Relaxed structures from a DFT study of these cases:
- a 2-atom Al cluster on α-cristobalite SiO2(101) with 2.4 OSiMe3 and 2.4 OH per nm²
- a single Al adatom on α-cristobalite SiO2(101) with 2.4 OSiMe3 and 2.4 OH per nm²
- a 3-atom Al cluster on α-cristobalite SiO2(101) with 2.4 OSiMe3 and 2.4 OH per nm²
- a 4-atom Al cluster on α-cristobalite SiO2(101) with 2.4 OSiMe3 and 2.4 OH per nm²
- a 5-atom Al cluster on α-cristobalite SiO2(101) with 2.4 OSiMe3 and 2.4 OH per nm²
- a 6-atom Al cluster on α-cristobalite SiO2(101) with 2.4 OSiMe3 and 2.4 OH per nm²

They can include metastable forms and reference structures, such as a clean host or a free molecule. Learned potentials proposed many of the starting structures, and made any amorphous part.

A slab (Al5C12H48O64Si36, net moment 1 μB), relaxed in r2SCAN+rVV10 with the first 40 atoms held:
165
Lattice="12.8567 0 0 -2.0524 12.6918 0 0 0 30.6" pbc="T T F"
H 7.08 2.814 2
H 3.353 5.987 2
H -0.375 9.16 2
H 8.755 12.333 2
H 1.73 0.184 2.474
H 10.859 3.357 2.474
H 7.132 6.53 2.474
H 3.405 9.703 2.474
O 5.86 1.102 3.332
O 2.133 4.275 3.332
O 11.262 7.448 3.332
O 7.535 10.621 3.332
Si 6.589 2.542 3.355
Si 2.862 5.715 3.355
Si -0.866 8.888 3.355
Si 8.264 12.061 3.355
Si 2.254 0.294 3.843
O 9.266 0.518 3.774
Si 11.383 3.467 3.843
O 5.539 3.691 3.774
Si 7.656 6.64 3.843
O 1.812 6.864 3.774
Si 3.929 9.813 3.843
O 10.942 10.037 3.774
O 0 2.816 3.898
O 9.129 5.989 3.898
O 5.402 9.162 3.898
O 1.675 12.335 3.898
Si 5.232 0.017 4.345
O 2.383 1.84 4.29
Si 1.505 3.19 4.345
O 11.512 5.013 4.29
Si 10.634 6.363 4.345
O 7.785 8.186 4.29
Si 6.907 9.536 4.345
O 4.058 11.358 4.29
O 7.806 2.577 4.414
O 4.078 5.75 4.414
O 0.351 8.923 4.414
O 9.48 12.096 4.414
Si 9.105 1.724 4.832
Si 5.376 4.892 4.846
Si 1.649 8.066 4.848
O 10.412 2.671 4.865
O 6.681 5.845 4.866
O 2.954 9.019 4.868
Si 10.775 11.236 4.851
O -0.77 12.183 4.868
O 5.266 0.637 5.839
O 1.583 3.805 5.838
O 10.689 7 5.833
O 6.897 10.14 5.854
O 8.885 1.123 6.304
O 5.173 4.288 6.327
O 1.444 7.502 6.349
O 10.553 10.642 6.337
O 0.581 1.829 7.234
O 9.614 5.048 7.167
Si 4.892 0.175 7.335
Si 1.182 3.326 7.327
Si 10.266 6.521 7.32
O 5.888 8.214 7.315
O 2.207 11.367 7.256
Si 6.521 9.701 7.369
O 11.144 0.605 7.587
Si 9.641 1.166 7.726
O 7.387 3.757 7.698
O 3.626 6.964 7.747
O -0.112 10.116 7.69
Si 5.874 4.306 7.783
Si 2.11 7.492 7.821
Si -1.638 10.662 7.809
O 0.047 4.317 7.898
O 9.171 7.533 7.936
O 3.754 1.134 7.961
O 5.435 10.704 8.032
Si 12.593 0.887 8.249
Si 8.884 4.062 8.225
Si 1.372 10.394 8.223
O 6.184 0.237 8.284
O 9.708 2.675 8.311
O 2.455 3.385 8.316
O 11.548 6.51 8.298
Si 5.114 7.215 8.33
O 7.837 9.758 8.296
O 5.914 5.81 8.381
O -1.545 12.165 8.403
O 2.127 9 8.46
O 8.808 0.217 8.711
O 5.038 3.332 8.754
O 1.264 6.525 8.781
O 10.395 9.708 8.806
Si 3.674 2.478 8.878
Si -0.079 5.618 8.852
Si 9.026 8.84 8.889
Si 5.379 12.084 8.884
H 0.906 12.088 9.64
O 12.498 1.534 9.727
O 8.928 4.703 9.712
O 1.27 11.185 9.712
H 12.171 2.433 9.837
O 5.119 7.776 9.845
H 8.327 5.421 9.935
H 4.486 8.432 10.159
O 3.444 2.006 10.392
H 7.847 2.287 10.389
O -0.289 5.1 10.355
O 8.718 8.384 10.385
O 5.192 11.861 10.461
H -0.257 8.014 10.645
H 3.126 5.083 10.806
H 10.865 7.71 10.776
H 6.19 1.982 10.918
H 10.099 0.635 11.042
H 6.672 6.163 11.039
C 7.238 1.926 11.22
H 4.767 4.574 11.228
H 6.303 9.853 11.185
C -1.046 7.634 11.306
H 0.743 3.231 11.596
C 3.726 4.569 11.563
Al 1.098 10.689 11.649
Si 7.744 0.196 11.7
Si 3.173 2.81 11.844
Si -0.61 5.899 11.795
C 9.599 0.159 11.887
H 10.081 4.73 11.942
C 7.314 6.38 11.896
Si 7.977 8.122 11.852
H 1.085 1.559 12.033
H 7.391 2.624 12.049
H 8.097 5.625 11.98
H 7.95 11.842 11.984
C 6.603 9.345 12.1
C 1.368 2.598 12.225
H -1.075 8.304 12.165
H 1.725 6.47 12.338
H 3.676 5.157 12.481
H 5.719 8.833 12.495
C 10.924 4.887 12.617
Al 2.82 9.117 12.744
H 9.882 0.711 12.789
H 6.681 6.277 12.782
H 6.895 10.101 12.828
H 11.334 3.904 12.867
C 0.895 6.003 12.875
H 5.248 2.153 13.056
H 3.758 12.286 13.117
C 4.175 2.038 13.199
C 9.194 8.36 13.237
H 9.722 9.314 13.152
C 4.841 12.325 13.248
H 3.95 0.974 13.308
H 1.147 2.816 13.272
H 1.238 5.046 13.265
H 9.938 7.569 13.31
Al -0.561 11.47 13.286
H 10.561 5.335 13.544
H 5.17 11.331 13.556
H 0.659 6.65 13.725
H 7.1 0.321 14.073
H 3.91 2.519 14.145
H 8.636 8.38 14.178
Al 1.318 10.024 14.515
Al -0.628 10.933 15.834

A slab (Al5C12H48O64Si36, net moment 1 μB), relaxed in r2SCAN+rVV10 with the first 40 atoms held:
165
Lattice="12.8567 0 0 -2.0524 12.6918 0 0 0 30.6" pbc="T T F"
H 7.08 2.814 2
H 3.353 5.987 2
H -0.375 9.16 2
H 8.755 12.333 2
H 1.73 0.184 2.474
H 10.859 3.357 2.474
H 7.132 6.53 2.474
H 3.405 9.703 2.474
O 5.86 1.102 3.332
O 2.133 4.275 3.332
O 11.262 7.448 3.332
O 7.535 10.621 3.332
Si 6.589 2.542 3.355
Si 2.862 5.715 3.355
Si -0.866 8.888 3.355
Si 8.264 12.061 3.355
Si 2.254 0.294 3.843
O 9.266 0.518 3.774
Si 11.383 3.467 3.843
O 5.539 3.691 3.774
Si 7.656 6.64 3.843
O 1.812 6.864 3.774
Si 3.929 9.813 3.843
O 10.942 10.037 3.774
O 0 2.816 3.898
O 9.129 5.989 3.898
O 5.402 9.162 3.898
O 1.675 12.335 3.898
Si 5.232 0.017 4.345
O 2.383 1.84 4.29
Si 1.505 3.19 4.345
O 11.512 5.013 4.29
Si 10.634 6.363 4.345
O 7.785 8.186 4.29
Si 6.907 9.536 4.345
O 4.058 11.358 4.29
O 7.806 2.577 4.414
O 4.078 5.75 4.414
O 0.351 8.923 4.414
O 9.48 12.096 4.414
Si 9.104 1.724 4.833
Si 5.376 4.892 4.846
Si 1.649 8.066 4.848
O 10.412 2.67 4.865
O 6.681 5.845 4.866
O 2.954 9.019 4.868
Si 10.775 11.235 4.852
O -0.77 12.183 4.868
O 5.266 0.64 5.837
O 1.586 3.805 5.838
O 10.689 7 5.834
O 6.896 10.141 5.853
O 8.883 1.123 6.305
O 5.172 4.288 6.327
O 1.442 7.502 6.349
O 10.557 10.641 6.339
O 0.585 1.827 7.233
O 9.617 5.047 7.167
Si 4.897 0.174 7.333
Si 1.186 3.324 7.326
Si 10.268 6.521 7.321
O 5.891 8.213 7.317
O 2.213 11.366 7.253
Si 6.524 9.7 7.369
O 11.145 0.609 7.583
Si 9.641 1.166 7.726
O 7.387 3.759 7.695
O 3.626 6.964 7.742
O -0.108 10.122 7.701
Si 5.874 4.304 7.783
Si 2.111 7.492 7.82
Si -1.636 10.663 7.813
O 0.05 4.314 7.898
O 9.173 7.53 7.941
O 3.756 1.127 7.966
O 5.437 10.7 8.035
Si 12.592 0.889 8.248
Si 8.884 4.062 8.224
Si 1.379 10.396 8.226
O 6.19 0.238 8.28
O 9.706 2.674 8.313
O 2.459 3.382 8.316
O 11.551 6.508 8.298
Si 5.113 7.213 8.329
O 7.841 9.758 8.292
O 5.911 5.807 8.384
O -1.55 12.165 8.407
O 2.129 8.999 8.459
O 8.812 0.214 8.712
O 5.041 3.328 8.753
O 1.266 6.524 8.782
O 10.398 9.706 8.808
Si 3.676 2.474 8.878
Si -0.076 5.615 8.851
Si 9.028 8.84 8.889
Si 5.382 12.083 8.883
H 0.977 12.109 9.646
O 12.495 1.54 9.725
O 8.928 4.705 9.711
O 1.296 11.189 9.715
H 12.171 2.44 9.83
O 5.112 7.772 9.845
H 8.327 5.423 9.933
H 4.491 8.443 10.149
O 3.446 2.003 10.393
H 7.871 2.287 10.401
O -0.286 5.095 10.354
O 8.712 8.389 10.386
O 5.19 11.86 10.46
H -0.29 8.003 10.641
H 3.118 5.082 10.798
H 10.838 7.679 10.78
H 6.207 1.99 10.912
H 6.673 6.157 11.041
H 10.102 0.622 11.053
C 7.251 1.927 11.224
H 4.762 4.58 11.217
H 6.297 9.854 11.183
C -1.071 7.616 11.307
H 0.743 3.234 11.598
C 3.722 4.572 11.554
Al 1.028 10.637 11.629
Si 7.744 0.192 11.701
Si 3.174 2.812 11.842
Si -0.615 5.887 11.796
C 9.598 0.142 11.894
H 10.089 4.696 11.937
C 7.317 6.378 11.896
Si 7.97 8.123 11.851
H 1.086 1.56 12.027
H 8.104 5.627 11.977
H 7.943 11.822 11.984
H 7.399 2.62 12.057
C 6.589 9.338 12.097
C 1.369 2.598 12.224
H -1.104 8.289 12.164
H 1.714 6.484 12.334
H 3.671 5.163 12.471
H 5.703 8.822 12.479
C 10.925 4.866 12.617
H 9.883 0.687 12.799
H 6.688 6.271 12.784
Al 2.791 9.13 12.755
H 6.872 10.089 12.834
H 11.342 3.889 12.879
C 0.891 6.006 12.874
H 5.252 2.15 13.044
H 3.747 12.288 13.104
C 4.179 2.047 13.198
C 9.181 8.364 13.24
H 9.713 9.316 13.156
C 4.829 12.322 13.243
H 3.945 0.987 13.323
H 1.149 2.811 13.272
H 1.246 5.053 13.261
H 9.923 7.571 13.319
Al -0.602 11.491 13.258
H 10.55 5.319 13.536
H 5.152 11.327 13.552
H 0.649 6.649 13.725
H 7.084 0.316 14.071
H 3.928 2.543 14.14
H 8.62 8.388 14.179
Al 1.301 10.09 14.509
Al -0.487 11.257 15.847

A slab (Al5C12H48O64Si36, net moment 1 μB), relaxed in r2SCAN+rVV10 with the first 40 atoms held:
165
Lattice="12.8567 0 0 -2.0524 12.6918 0 0 0 30.6" pbc="T T F"
H 7.08 2.814 2
H 3.353 5.987 2
H -0.375 9.16 2
H 8.755 12.333 2
H 1.73 0.184 2.474
H 10.859 3.357 2.474
H 7.132 6.53 2.474
H 3.405 9.703 2.474
O 5.86 1.102 3.332
O 2.133 4.275 3.332
O 11.262 7.448 3.332
O 7.535 10.621 3.332
Si 6.589 2.542 3.355
Si 2.862 5.715 3.355
Si -0.866 8.888 3.355
Si 8.264 12.061 3.355
Si 2.254 0.294 3.843
O 9.266 0.518 3.774
Si 11.383 3.467 3.843
O 5.539 3.691 3.774
Si 7.656 6.64 3.843
O 1.812 6.864 3.774
Si 3.929 9.813 3.843
O 10.942 10.037 3.774
O 0 2.816 3.898
O 9.129 5.989 3.898
O 5.402 9.162 3.898
O 1.675 12.335 3.898
Si 5.232 0.017 4.345
O 2.383 1.84 4.29
Si 1.505 3.19 4.345
O 11.512 5.013 4.29
Si 10.634 6.363 4.345
O 7.785 8.186 4.29
Si 6.907 9.536 4.345
O 4.058 11.358 4.29
O 7.806 2.577 4.414
O 4.078 5.75 4.414
O 0.351 8.923 4.414
O 9.48 12.096 4.414
Si 9.103 1.722 4.834
Si 5.377 4.891 4.848
Si 1.648 8.068 4.841
O 10.41 2.671 4.867
O 6.681 5.846 4.867
O 2.957 9.015 4.867
Si 10.778 11.235 4.854
O -0.774 12.191 4.867
O 5.286 0.639 5.833
O 1.527 3.806 5.847
O 10.679 7.001 5.83
O 6.926 10.154 5.846
O 8.876 1.118 6.307
O 5.19 4.294 6.337
O 1.428 7.486 6.328
O 10.589 10.639 6.344
O 9.609 5.079 7.225
O 2.139 11.414 7.248
Si 4.85 0.197 7.321
O 0.493 1.896 7.301
Si 10.254 6.56 7.323
O 5.878 8.239 7.281
Si 6.512 9.725 7.349
Si 1.127 3.381 7.355
O 11.103 0.567 7.628
Si 9.61 1.161 7.74
O 3.634 6.935 7.668
O 7.381 3.77 7.753
Si 5.868 4.327 7.805
Si 2.138 7.529 7.775
O -0.098 10.104 7.778
Si -1.608 10.673 7.824
O 3.737 1.226 7.872
O 9.145 7.579 7.903
O 0.027 4.393 7.973
O 5.409 10.737 7.967
O 6.124 0.257 8.308
Si 12.551 0.883 8.282
O 9.713 2.675 8.306
O 2.419 3.442 8.321
Si 8.889 4.064 8.261
O 11.538 6.608 8.298
Si 5.1 7.229 8.279
O 7.789 9.778 8.332
Si 1.399 10.427 8.303
O 5.916 5.839 8.39
O 2.22 9.033 8.372
O -1.54 12.188 8.397
O 8.741 0.258 8.743
Si 3.639 2.516 8.842
O 5.002 3.388 8.787
O 1.282 6.606 8.775
O 10.365 9.753 8.811
Si -0.08 5.74 8.868
Si 9.011 8.87 8.875
Si 5.325 12.088 8.859
O 12.427 1.481 9.785
O 8.952 4.649 9.771
O 5.03 7.826 9.788
O 1.427 11.055 9.799
H 12.043 2.356 9.898
H 4.625 8.689 9.915
H 1.075 11.941 9.931
H 8.425 5.424 9.987
O 3.38 1.984 10.337
O -0.3 5.375 10.417
O 8.736 8.374 10.371
O 5.139 11.75 10.419
H 0.012 8.456 10.617
H 7.665 2.22 10.663
H 11.147 8.155 10.864
H 5.977 1.79 10.953
H 3.745 4.956 11.095
H 6.76 6.096 11.082
H 6.374 9.901 11.244
H 9.897 0.451 11.268
C -0.726 8.065 11.323
C 6.982 1.752 11.377
H 0.862 3.553 11.425
H 5.158 4.063 11.66
Si 7.517 0.006 11.759
Si 3.145 2.662 11.843
Si -0.279 6.322 11.793
H 2.166 6.736 11.815
Si 8.006 8.107 11.833
C 4.102 4.26 11.86
C 7.421 6.34 11.921
H 0.829 1.889 12.008
H 8.216 5.596 11.991
C 9.346 0.037 12.115
C 1.322 2.856 12.126
C 6.53 9.214 12.075
H 5.619 8.624 12.191
H -0.704 8.718 12.199
H 6.994 2.368 12.282
H 7.71 11.747 12.339
H 10.39 5.433 12.523
C 1.425 6.395 12.543
H 4.035 4.771 12.824
H 6.808 6.24 12.823
H 3.412 0.457 12.916
H 1.759 5.441 12.948
H 3.449 11.815 12.871
H 9.538 0.684 12.977
C 11.391 5.484 12.956
H 6.664 9.811 12.979
C 3.782 1.466 13.116
H 1.13 3.212 13.142
H 11.724 4.458 13.132
H 9.587 9.511 13.101
H 4.869 1.424 13.156
H 10.095 7.822 13.172
C 9.23 8.481 13.181
C 4.494 11.949 13.158
H 1.411 7.123 13.36
H 4.89 10.97 13.427
H 11.323 5.985 13.924
H 4.521 12.58 14.05
H 3.416 1.754 14.106
H 8.734 8.372 14.15
Al 7.746 4.388 15.276
Al 5.03 8.174 15.634
Al 5.241 3.923 15.699
Al 3.787 5.933 15.853
Al 6.519 6.295 16.326

A slab (Al5C12H48O64Si36, net moment 1 μB), relaxed in r2SCAN+rVV10 with the first 40 atoms held:
165
Lattice="12.8567 0 0 -2.0524 12.6918 0 0 0 30.6" pbc="T T F"
H 7.08 2.814 2
H 3.353 5.987 2
H -0.375 9.16 2
H 8.755 12.333 2
H 1.73 0.184 2.474
H 10.859 3.357 2.474
H 7.132 6.53 2.474
H 3.405 9.703 2.474
O 5.86 1.102 3.332
O 2.133 4.275 3.332
O 11.262 7.448 3.332
O 7.535 10.621 3.332
Si 6.589 2.542 3.355
Si 2.862 5.715 3.355
Si -0.866 8.888 3.355
Si 8.264 12.061 3.355
Si 2.254 0.294 3.843
O 9.266 0.518 3.774
Si 11.383 3.467 3.843
O 5.539 3.691 3.774
Si 7.656 6.64 3.843
O 1.812 6.864 3.774
Si 3.929 9.813 3.843
O 10.942 10.037 3.774
O 0 2.816 3.898
O 9.129 5.989 3.898
O 5.402 9.162 3.898
O 1.675 12.335 3.898
Si 5.232 0.017 4.345
O 2.383 1.84 4.29
Si 1.505 3.19 4.345
O 11.512 5.013 4.29
Si 10.634 6.363 4.345
O 7.785 8.186 4.29
Si 6.907 9.536 4.345
O 4.058 11.358 4.29
O 7.806 2.577 4.414
O 4.078 5.75 4.414
O 0.351 8.923 4.414
O 9.48 12.096 4.414
Si 9.103 1.722 4.834
Si 5.377 4.891 4.848
Si 1.648 8.068 4.841
O 10.41 2.671 4.867
O 6.681 5.846 4.867
O 2.957 9.015 4.866
Si 10.778 11.235 4.854
O -0.774 12.191 4.866
O 5.285 0.638 5.834
O 1.526 3.805 5.847
O 10.678 7.001 5.83
O 6.926 10.154 5.846
O 8.877 1.117 6.307
O 5.189 4.294 6.337
O 1.428 7.486 6.327
O 10.589 10.639 6.344
O 9.609 5.077 7.223
O 2.138 11.413 7.247
Si 4.849 0.196 7.321
O 0.491 1.894 7.299
Si 10.252 6.559 7.322
O 5.879 8.237 7.278
Si 6.512 9.723 7.348
Si 1.125 3.379 7.354
O 11.103 0.567 7.628
Si 9.61 1.161 7.739
O 3.634 6.935 7.665
O 7.381 3.77 7.751
Si 5.868 4.326 7.805
Si 2.138 7.528 7.774
O -0.097 10.104 7.776
Si -1.608 10.672 7.823
O 3.738 1.226 7.873
O 9.144 7.578 7.902
O 0.026 4.392 7.971
O 5.41 10.736 7.964
O 6.124 0.255 8.306
Si 12.551 0.882 8.281
O 9.711 2.674 8.304
O 2.418 3.441 8.32
Si 8.889 4.063 8.261
O 11.536 6.606 8.296
Si 5.1 7.229 8.277
O 7.789 9.776 8.33
Si 1.399 10.426 8.303
O 5.914 5.838 8.39
O 2.219 9.032 8.371
O -1.542 12.186 8.396
O 8.741 0.256 8.742
Si 3.638 2.517 8.842
O 5 3.388 8.787
O 1.282 6.604 8.772
O 10.364 9.752 8.81
Si -0.08 5.74 8.866
Si 9.011 8.869 8.874
Si 5.325 12.087 8.857
O 12.427 1.48 9.784
O 8.95 4.649 9.771
O 5.029 7.827 9.785
O 1.426 11.055 9.799
H 12.043 2.355 9.896
H 4.63 8.694 9.909
H 1.072 11.941 9.929
H 8.421 5.424 9.983
O 3.378 1.987 10.338
O -0.3 5.374 10.415
O 8.737 8.375 10.371
O 5.139 11.745 10.416
H 0.02 8.456 10.617
H 7.662 2.212 10.668
H 5.973 1.781 10.948
H 11.154 8.158 10.86
H 3.746 4.961 11.135
H 6.756 6.098 11.082
H 9.895 0.428 11.272
C -0.721 8.065 11.321
H 6.393 9.916 11.253
C 6.975 1.742 11.378
H 0.864 3.546 11.423
H 5.161 4.049 11.666
Si 3.146 2.654 11.848
Si -0.276 6.321 11.791
H 2.164 6.747 11.811
Si 8.008 8.105 11.834
Si 5.458 12.689 11.76
C 4.108 4.249 11.882
C 7.423 6.338 11.917
H 0.827 1.884 12.012
H 8.22 5.595 11.978
C 9.338 0.032 12.125
C 1.322 2.851 12.127
C 6.533 9.213 12.073
H 5.618 8.623 12.162
H -0.699 8.717 12.198
H 6.982 2.357 12.283
H 7.7 11.747 12.373
H 10.391 5.437 12.518
C 1.429 6.39 12.537
H 6.819 6.231 12.825
H 3.393 0.44 12.917
H 4.06 4.74 12.858
H 1.771 5.432 12.925
H 3.438 11.809 12.869
H 9.524 0.698 12.974
C 11.392 5.484 12.953
H 6.653 9.788 12.992
C 3.774 1.446 13.113
H 4.862 1.393 13.143
H 1.129 3.211 13.141
H 11.721 4.456 13.127
H 9.585 9.513 13.103
H 10.102 7.827 13.167
C 9.233 8.481 13.18
C 4.484 11.932 13.153
H 1.417 7.104 13.367
H 4.873 10.947 13.411
H 11.324 5.984 13.921
H 3.421 1.741 14.105
H 8.74 8.365 14.15
H 4.52 12.554 14.051
Al 7.873 4.293 15.177
Al 4.791 7.668 15.441
Al 5.52 3.492 15.859
Al 3.866 5.343 16.057
Al 6.52 6.083 16.278

A slab (Al5C12H48O64Si36, net moment 1 μB), relaxed in r2SCAN+rVV10 with the first 40 atoms held:
165
Lattice="12.8567 0 0 -2.0524 12.6918 0 0 0 30.6" pbc="T T F"
H 7.08 2.814 2
H 3.353 5.987 2
H -0.375 9.16 2
H 8.755 12.333 2
H 1.73 0.184 2.474
H 10.859 3.357 2.474
H 7.132 6.53 2.474
H 3.405 9.703 2.474
O 5.86 1.102 3.332
O 2.133 4.275 3.332
O 11.262 7.448 3.332
O 7.535 10.621 3.332
Si 6.589 2.542 3.355
Si 2.862 5.715 3.355
Si -0.866 8.888 3.355
Si 8.264 12.061 3.355
Si 2.254 0.294 3.843
O 9.266 0.518 3.774
Si 11.383 3.467 3.843
O 5.539 3.691 3.774
Si 7.656 6.64 3.843
O 1.812 6.864 3.774
Si 3.929 9.813 3.843
O 10.942 10.037 3.774
O 0 2.816 3.898
O 9.129 5.989 3.898
O 5.402 9.162 3.898
O 1.675 12.335 3.898
Si 5.232 0.017 4.345
O 2.383 1.84 4.29
Si 1.505 3.19 4.345
O 11.512 5.013 4.29
Si 10.634 6.363 4.345
O 7.785 8.186 4.29
Si 6.907 9.536 4.345
O 4.058 11.358 4.29
O 7.806 2.577 4.414
O 4.078 5.75 4.414
O 0.351 8.923 4.414
O 9.48 12.096 4.414
Si 9.106 1.726 4.833
Si 5.375 4.892 4.847
Si 1.647 8.064 4.844
Si 10.776 11.237 4.849
O 10.413 2.672 4.864
O 6.682 5.844 4.866
O 2.952 9.019 4.87
O -0.769 12.183 4.868
O 5.266 0.629 5.841
O 1.583 3.808 5.837
O 10.697 6.991 5.836
O 6.899 10.14 5.857
O 8.894 1.135 6.309
O 5.165 4.296 6.331
O 1.427 7.476 6.332
O 10.557 10.647 6.338
O 0.592 1.822 7.218
O 9.608 5.042 7.172
Si 4.889 0.183 7.343
Si 1.18 3.324 7.323
Si 10.267 6.512 7.32
O 5.872 8.216 7.296
O 2.198 11.377 7.28
Si 6.514 9.698 7.371
O 11.149 0.628 7.606
Si 9.64 1.177 7.736
O 7.37 3.757 7.691
O 3.622 6.922 7.703
O -0.11 10.117 7.702
Si 5.862 4.318 7.789
Si 2.111 7.458 7.793
Si -1.636 10.664 7.809
O 0.032 4.304 7.895
O 9.171 7.532 7.918
O 3.762 1.162 7.95
O 5.432 10.699 8.044
Si 12.607 0.895 8.25
Si 8.862 4.068 8.232
Si 1.383 10.366 8.221
O 6.184 0.236 8.288
O 9.684 2.68 8.339
O 2.442 3.392 8.325
O 11.54 6.5 8.311
Si 5.094 7.217 8.309
O 7.825 9.738 8.309
O 5.918 5.825 8.385
O 2.149 8.973 8.407
O -1.544 12.164 8.413
O 8.811 0.207 8.699
O 5.019 3.362 8.771
O 1.263 6.506 8.768
O 10.392 9.71 8.801
Si 3.665 2.489 8.884
Si -0.083 5.604 8.853
Si 9.031 8.829 8.883
Si 5.379 12.084 8.889
O 12.547 1.552 9.724
O 8.872 4.73 9.711
H 12.22 2.451 9.836
O 5.047 7.813 9.809
O 1.311 11.055 9.762
H 0.804 11.885 9.817
H 8.297 5.483 9.886
H 4.366 8.443 10.091
H 7.536 2.296 10.181
O 3.43 2.006 10.393
O -0.285 5.088 10.358
O 8.763 8.348 10.379
O 5.208 11.9 10.475
H -0.103 7.977 10.718
H 10.993 7.808 10.792
H 3.074 5.061 10.932
H 6.018 1.934 10.994
C 7.099 1.97 11.128
H 6.558 6.337 11.097
H 8.082 12.277 11.126
H 9.997 1.334 11.154
H 4.724 4.555 11.325
C -0.941 7.644 11.342
H 6.13 9.698 11.269
Si 7.789 0.314 11.634
C 9.661 0.419 11.647
Al 1.732 10.407 11.605
H 0.712 3.123 11.662
C 3.685 4.525 11.665
H 9.972 4.832 11.839
Si -0.637 5.869 11.803
H 7.331 2.741 11.868
Si 3.157 2.75 11.873
C 7.218 6.514 11.949
Si 8.031 8.188 11.866
H 7.941 5.7 12.033
H 1.09 1.448 12.055
C 6.817 9.56 12.102
H -0.94 8.286 12.224
C 1.36 2.487 12.265
H 7.344 10.501 12.269
C 10.81 4.902 12.533
H 1.675 6.327 12.538
H 3.633 5.075 12.607
H 10.047 0.434 12.67
H 11.161 3.883 12.729
Al 3.265 8.831 12.713
H 6.585 6.472 12.841
C 0.797 5.851 12.977
H 6.224 9.357 12.999
H 5.235 2.173 13.132
H 9.862 9.278 13.13
H 4.079 0.838 13.15
C 4.175 1.927 13.19
C 9.286 8.354 13.228
H 1.149 2.675 13.32
H 1.075 4.861 13.331
H 9.984 7.522 13.289
Al -0.031 11.249 13.288
H 4.016 12.321 13.286
C 5.093 12.483 13.29
H 10.46 5.312 13.482
H 5.56 11.56 13.637
H 0.515 6.457 13.845
H 7.365 0.572 14.024
H 3.812 2.246 14.171
H 8.747 8.405 14.179
Al 1.661 9.937 14.539
Al 3.209 8.04 15.199
